compound  space group  system  functional  remark  result
Sc5SbTe4  I4/m  -  TASK  -  mean density of states in a window of roughly ±0.2 eV centred on EF 0.657 states/eV per atom
TiNbCAs  P-3m1  -  r2SCAN meta-GGA  -  mean density of states in a window of roughly ±0.2 eV centred on EF 0.245 states/eV per atom
ScTi2Zn6  P6/mmm  (10-10) surface, 19.1 Å film  OFR2  -  mean density of states in a window of roughly ±0.2 eV centred on EF 0.949 states/eV per atom
(311) fcc metallic silver surface  -  9.8 Å film  mBEEF  -  mean density of states in a window of roughly ±0.2 eV centred on EF 0.272 states/eV per atom
LaRhPdP2  -  (100) film, about 8 Å thick (on the ordered crystal's own axes)  HSE06 hybrid DFT  -  mean density of states in a window of roughly ±0.2 eV centred on EF 0.431 states/eV per atom
TiCo2P2  P-3m1  (11-20) surface, 5.4 Å film  GGA-PBEsol  -  mean density of states in a window of roughly ±0.2 eV centred on EF 1.065 states/eV per atom
(110) Cu3 Ni1 Pt2 surface  C2/m  10.1 Å film  HSE06 hybrid DFT  -  mean density of states in a window of roughly ±0.2 eV centred on EF 0.325 states/eV per atom
(10-11) ordered Ga0.4Al0.6 surface  R-3m  5.0 Å film  HISS  doubtful  mean density of states in a window of roughly ±0.2 eV centred on EF 0.295 states/eV per atom
(100) Cu5 Mg1 surface  C2/m  11.6 Å film  WC  -  mean density of states in a window of roughly ±0.2 eV centred on EF 0.352 states/eV per atom
Fe2Co2Al  R-3m  -  TM  -  mean density of states in a window of roughly ±0.2 eV centred on EF 0.528 states/eV per atom; spin polarization around the Fermi energy -23.67 %; maximum site-projected spin moment 2.556 Bohr magnetons
YNb2B6  -  (10-10) film, about 14 Å thick ({11-20} on the underlying hexagonal axes)  TM  -  mean density of states in a window of roughly ±0.2 eV centred on EF 0.231 states/eV per atom
(110) Fe4 Pt5 surface  I4/mmm  22.7 Å film  r2SCAN+rVV10  -  mean density of states in a window of roughly ±0.2 eV centred on EF 0.763 states/eV per atom; spin polarization around the Fermi energy -52.57 %; maximum site-projected spin moment 3.456 Bohr magnetons